gaseous PBr3, name: phosphorus tribromide | G0W0@ωB97X-D3(BJ)//ωB97X-D3(BJ) (remark: not checked against measurements) | binding energy of occupied level 8 (counted from the highest, with levels of like energy grouped): 24.6 eV | binding energy of occupied level 9 (counted from the highest, with levels of like energy grouped): 26.1 eV
pristine (0001) facet of β-phase Si₃N₄, C atom (in C2F2; bonded to C and F, and to Si of the surface) of reacted hexafluorobutadiene (split into C2F3 (on N and Si), C2F2 (on N and Si) and F (on Si)), adsorbed at an areal density of 0.67/nm² | PBEsol ΔSCF on r2SCAN+rVV10 geometries (remark: its lab check passed, but had no case like this; the surface is metastable, as it has a lower form; other products may be lower) | core-level C 1s binding energy (from the vacuum level of the adsorbate-free surface, calibrated to one measured line): 291.44 eV
germanium, Bi_Ge–C_Ge complex, total magnetization (μB): 1 for q = 0, 0 for q = -1 | HSE06 + one-dimensional multiphonon theory (remark: from an extrapolated curve; other routes probably dominate; such values missed their lab check badly, and real capture can be far faster) | direct multiphonon capture cross-section at 300 K (hole capture at charge -1): 1.2e-18 cm² | direct multiphonon capture cross-section at 150 K (hole capture at charge -1): 3e-21 cm² | direct multiphonon capture cross-section at 450 K (hole capture at charge -1): 2.7e-17 cm² | direct multiphonon capture coefficient at 300 K (hole capture at charge -1): 2.2e-11 cm³/s | activation energy of the capture cross-section near 300 K (hole capture at charge -1): 0.22 eV
Si dangling bond with three N back-bonds and added NH₂ near the Si₃N₄ interface on the polar faces of GaN, a-Si₃N₄/GaN(0001̄) N-face, interface 2, 1.0 Å into the a-Si₃N₄ | DFT-HSE06 (remark: one site in one model; this method missed its lab check) | isotropic N-14 hyperfine coupling of the atom with the most spin (charge state +1): 34.9 MHz
ZnO (P63mc) with Nb on 1.39% of the Zn sites (5.9×10²⁰ cm⁻³), periodic array of neutral dopants, at the undoped r2SCAN lattice, site symmetry m, no spin-orbit coupling | DFT-r2SCAN (remark: not checked against measurements; another form is close in energy, and other methods may prefer it) | mean energy of the second-lowest minority-spin Nb d level in the conduction band (above the valence band edge): 4.24 eV | bottom of the second-lowest minority-spin Nb d level in the conduction band (above the valence band edge): 3.76 eV | top of the second-lowest minority-spin Nb d level in the conduction band (above the valence band edge): 4.76 eV | filling of the second-lowest minority-spin Nb d level in the conduction band: 0.0 % | share on Nb of the second-lowest minority-spin Nb d level in the conduction band: 48 %
aqueous cleavage of the Ti-N bond of Ti(OH)3-NHTi(OH)3 (a cluster model of the oxidised surface of a nitride of Ti) by HF2⁻ with NH4⁺, with 3 extra waters treated explicitly, 1 mol L⁻¹ preassembled etchant, metal first coordinates the incoming group | PBE0-D3(BJ)/SMD//B3LYP-D4 (remark: this method missed its lab check; no saddle was found, so a constrained structure stands in for it; includes the metal's uptake of water; the metal may hold too few waters; forms with a further bridge, which can be much lower, were left out) | Gibbs energy of the third transition state relative to the separated reactants (Ti-N breaks, 25 °C): -48.3 kJ/mol
SiHCl₃(ads) → SiCl₃(ads) + H(ads) on Si-terminated Mo₃Si(110), PF₃-precovered at 3.7 nm⁻², slab area 1.35 × 10⁻¹⁴ cm² per cell | harmonic transition-state theory on r2SCAN+rVV10//rev-vdW-DF2 (remark: the same calculation in rev-vdW-DF2 missed its lab check on clean surfaces' barriers; may be too fast, as any rise to the separated fragments isn't counted) | log10 of the forward rate constant in s⁻¹ (200 °C): 7.2 | log10 of the forward rate constant in s⁻¹ (300 °C): 8.0 | log10 of the forward rate constant in s⁻¹ (400 °C): 8.6
an As dangling bond (backed by one As, one Ga and one In) near the interface of Al2O3 on As-terminated In0.5Ga0.5As(001), 1.3 Å into the In0.5Ga0.5As from interface 1, the upper As-terminated (001) face of In0.5Ga0.5As against Al2O3, total charge 0, reaction: As-H + HCl → As-Cl + H2 | RPBE (remark: one path at one site in one model; not checked against measurements) | reaction energy from separated reactants to separated products: 0.44 eV
[Cd(C₂H₇NO)(OH)(H₂O)₄]⁺(aq), octahedral, singlet, ligand bound by 1 amine N, protonated at alcohol O; ligand, in any protonation state: ethanolamine | ωB97M-V/SMD//B3LYP-D4 with 12 explicit outer waters | total intrinsic atomic orbital charge on the outer waters: 0.23 e
N₂O* → N₂* + O* on Ru(0001) with 3.1 Me-amd per nm², 1.59 nm² cell, Me-amd: N,N'-dimethylacetamidinate | rev-vdW-DF2 (remark: this method missed its lab check on clean surfaces' barriers; the saddle has no imaginary mode on a rigid slab; the saddle is mainly another motion than the bond's breaking) | activation barrier from the adsorbed reactant: 0.22 eV | reverse activation barrier from the separately adsorbed products: 3.07 eV | energy of the transition state relative to the gas-phase reactant: -1.01 eV
Hf-doped 2H-WS₂ (P63/mmc) with 4.17% of W sites substituted (7.7×10²⁰ cm⁻³), bulk layered material, ordered neutral dopants, lattice constants fixed at pristine r2SCAN+rVV10 values, SOC neglected | r2SCAN on r2SCAN+rVV10 geometries (remark: not checked against measurements; its carriers just fill a band of the ordered array, and might be free in a random alloy) | shift on doping of the lowest level into which the valence band edge splits: -0.749 eV | spectral weight of the lowest level into which the valence band edge splits: 10 % | shift on doping of the second-lowest level into which the valence band edge splits: 0.137 eV | spectral weight of the second-lowest level into which the valence band edge splits: 89 %
NO adsorbed on Mo(110) precovered with 4.5 N(CH3)2 per nm², 1.12 nm² cell | RPBE//rev-vdW-DF2 (remark: the same calculation in rev-vdW-DF2 missed its lab check on clean surfaces; the layer rearranges into a higher form than its reference, and a lower one may exist) | adsorption energy (negative if bound): -2.37 eV | change in adsorption energy from the clean surface (positive if weaker): 0.60 eV
amorphous oxide of Ga and Zn in the atomic ratio 1:5, O atom (bonded to 4 Zn; 3.72 Å from the defect) at an O vacancy (charge +2; the missing O was bonded to 4 Zn; nearest metals Zn at 2.1 Å, Zn at 2.4 Å, Zn at 2.5 Å, Zn at 2.5 Å and Zn at 3.0 Å) | LAK on r2SCAN geometries (remark: such values missed their lab check; a learned potential made the glass) | quadrupole coupling C_Q of ¹⁷O: -1.35 MHz
a-In₂O₃ containing one V_O, 180-atom model no. 2 | r2SCAN + transition-state theory (remark: a learned potential made the glass; not checked against measurements; corrected for the glass's own relaxation) | log10 of the defect's diffusivity in cm²/s (charge +2, at 100 °C): -19.7 | log10 of the defect's diffusivity in cm²/s (charge +2, at 200 °C): -15.8 | log10 of the defect's diffusivity in cm²/s (charge +2, at 300 °C): -13.2 | log10 of the defect's diffusivity in cm²/s (charge +2, at 400 °C): -11.4
interstitial H in amorphous In-Sn-Zn oxide (In:Sn:Zn = 1:1:1), mean over sites | DD-PBE0 (remark: a learned potential made the glass; not checked against measurements; only 5 of 18 sites gave a value; a larger cell would probably lower r2SCAN's barrier at some sites) | lowest single-hop barrier (charge -1, from H on metal to a hydroxyl): 0.63 eV
alpha-Al2O3 (R-3c), Re on Al's site, net spin 1 μB at charge -1 and 0 μB at charge -2 | HISS (remark: such values missed their lab check) | emission width at 0 K (hole capture at charge -2): 0.69 eV
gallium mononitride, Ca_Ga–In_Ga complex, charge 0, spin 1/2, about C1 symmetry, nucleus: Ga with 4 N at 1.92 to 1.98 Å, 1.98 Å from the atom with the most spin | PBEsol on HSE06 geometries | quadrupole coupling eQVzz/h of ⁶⁹Ga: 16.9 MHz | net spin on the atom (in its Voronoi cell): 0.000 electrons
a-InGaZnO (In:Ga:Zn = 1:3:6), O atom (bonded to 1 Ga and 2 Zn; to 1 Ga and 3 Zn without the defect; 3.24 Å from the defect) at an O vacancy (charge +2; the missing O was bonded to 4 Zn; nearest metals Zn at 2.4 Å, Zn at 2.8 Å, Zn at 3.0 Å, Zn at 3.1 Å and Ga at 3.6 Å) | DFT-r2SCAN (remark: such values missed their lab check; a learned potential made the glass; includes a lasting rearrangement of the glass) | quadrupole coupling C_Q of ¹⁷O: 4.71 MHz | field-gradient asymmetry η: 0.31
cubic rhodium aluminide (Pm3̄m, #221), Bi diffusion via vacancies, on the Al sublattice, in a pair with one Al vacancy | DFT-r2SCAN (remark: not checked against measurements; an upper bound; activation energies built on it missed their lab check) | migration barrier (in all three dimensions): 2.32 eV | top of the highest hop in which the guest moves (above the lowest guest-vacancy pair): 1.79 eV
cyclo[CH2CHCHCHCHCHCHCH] adsorbed on Rh(100) | RPBE//rev-vdW-DF2 (remark: the same calculation in rev-vdW-DF2 missed its lab check) | formation energy (against CH4(g) and H2(g)): 8.87 eV
perovskite SrTiO₃ with 1 Sr replaced by Ba and 1 Ti by Zr in a supercell of 8 formula units, one quasi-random cell, stress-free, space group R3, pseudocubic axes a ≤ b ≤ c | PBEsol on r2SCAN+rVV10 geometries (remark: not checked against measurements) | mean Born effective charge of Ti along a: 6.58 e | mean Born effective charge of Ti along b: 6.58 e | mean Born effective charge of Ti along c: 6.58 e | mean Born effective charge of Zr along a: 6.61 e | mean Born effective charge of Zr along b: 6.61 e | mean Born effective charge of Zr along c: 6.61 e
Hf₀.₅Zr₀.₅O₂:N in the monoclinic P21/c phase, N on 3.12% of the anion sublattice, compensating V_O on 1.56% of sites, 0% biaxial strain relative to the polar phase's (111) plane, lowest-energy orientation for this phase, one Hf₁₆Zr₁₆O₆₁N₂ SQS cell | DFT (LDA) (remark: not checked against measurements; the monoclinic phase is strongly distorted) | mean static permittivity (at fixed strain): 23.9 | static permittivity normal to the film (at fixed strain, with its long axis at about 55° to the film's normal, its twofold axis at about 55° to the film's normal and the normal within its acute angle): 20.9 | mean optical permittivity: 5.22 | lowest principal static permittivity (at fixed strain): 17.1 | middle principal static permittivity (at fixed strain): 22.9 | highest principal static permittivity (at fixed strain): 31.8
reaction Si2H6* → SiH3SiH2* + H* on Si-terminated IrSi(011) (axes b < a < c) precovered with 2.5 CH2CHCH2 per nm², slab area 1.57 × 10⁻¹⁴ cm² per cell | rev-vdW-DF2 (remark: not checked against measurements; it may split as it lands) | reaction energy (each species adsorbed separately): -1.98 eV
pre-reaction complex of the gas-phase abstraction Hf(N(CH₃)₂)4 + OH → Hf(CH₃NCH₂)(N(CH₃)₂)3 + H₂O, 2S+1 = 2 | PW6B95-D3(BJ)//ωB97X-D3(BJ) (remark: not checked against measurements) | enthalpy at 298 K relative to the separated reactants: -245.3 kJ/mol